Simulation summary

crystal, system, functional, remark, result
surface reaction CCCO_ads → C2_ads + CO_ads over Ru(101̄5), -, RPBE//rev-vdW-DF2, -, energy barrier for the surface reaction from the adsorbed initial state 0.25 eV
the reaction cyclo[CCCCHCHCH]* → CCHCHCHCC* on Mo(321), -, optB88-vdW//rev-vdW-DF2, "the same calculation in rev-vdW-DF2 missed its lab check; the barrier may be too low, as DFT didn't follow the whole path", energy barrier for the surface reaction from the adsorbed initial state 0.53 eV
SiIN(CH₃)₂(ads) → N(CH₃)₂(ads) + SiI(ads) on C54-phase TiSi₂(111) with Si termination, -, rev-vdW-DF2, this method missed its lab check, energy barrier for the surface reaction from the adsorbed initial state 0.51 eV
decomposition of surface-bound SiCl₂ to surface-bound SiCl and chlorine adatom on Rh(211), -, rev-vdW-DF2, this method missed its lab check, energy barrier for the surface reaction from the adsorbed initial state 0.02 eV; TS energy vs. gas-phase reactant -3.84 eV
the reaction OH* → H* + O* on Si-terminated tetragonal MoSi2(112), -, optB88-vdW//rev-vdW-DF2, the same calculation in rev-vdW-DF2 missed its lab check; the surface itself rearranges, energy barrier for the surface reaction from the adsorbed initial state 1.50 eV
reaction (Cp)* → cyclo[CCHCHCHCH]* + H* on Al-terminated γ-TiAl(110), -, RPBE//rev-vdW-DF2, -, energy barrier for the surface reaction from the adsorbed initial state 1.25 eV
formation of 2 O* from surface-bound O₂ on the (111) facet of Ir with CH₂CHCH₂ already adsorbed at an areal density of 1.9 nm⁻², in-plane cell area 1.03 nm², RPBE//rev-vdW-DF2, -, energy barrier for the surface reaction from the adsorbed initial state 0.11 eV; activation energy of the reverse reaction from the separately adsorbed products 2.12 eV; ΔETS relative to the clean surface (gas-phase reference for both) -0.07 eV
reaction AlCpI2* → AlI2* + (Cp)* on Al-terminated Al3Ta(110), -, rev-vdW-DF2, this method missed its lab check, energy barrier for the surface reaction from the adsorbed initial state 0.48 eV; TS energy vs. gas-phase reactant -2.13 eV